At the DFT (r2SCAN) level, VSi2 on InAlP2(001) shows a specific interfacial energy of 1.43 J m-2. At the DFT (r2SCAN) level, WB₂/Ge(110) shows a specific interfacial energy of 1.90 J m-2.